First-principles data

layered hexagonal AlN alloyed with Ca and Zr (16.7% and 16.7% of the cation sublattice, respectively), flat layers imposed, clamped to the wurtzite phase's (0001) plane at -2% biaxial strain, one quasi-random Al32Ca8Zr8N48 cell by DFT (LDA) (remark: not checked against measurements) => energy relative to the wurtzite film 386.2 meV per formula unit
layered hexagonal AlN alloyed with Mg and Ti (16.7% and 16.7% of the cation sublattice, respectively), flat layers imposed, clamped to the wurtzite phase's (0001) plane at -1% biaxial strain, one quasi-random Al32Mg8Ti8N48 cell by HSE06 on r²SCAN+rVV10 geometries (remark: not checked against measurements) => energy relative to the wurtzite film 326.4 meV per formula unit
layered hexagonal AlN alloyed with Zn and Si (16.7% and 16.7% of the cation sublattice, respectively), flat layers imposed, clamped to the wurtzite phase's (0001) plane at 0% biaxial strain, one quasi-random Al32Zn8Si8N48 cell by DFT (LDA) (remark: not checked against measurements) => energy relative to the wurtzite film 484.0 meV per formula unit
beryllium-doped ZnO, hexagonal BN-like polymorph with planarity enforced, 8.33% cation-site doping, clamped to the wurtzite phase's (0001) plane at 0% biaxial strain, one quasi-random Zn44Be4O48 cell by r²SCAN+rVV10 (remark: not checked against measurements) => energy relative to the wurtzite film 246.1 meV per formula unit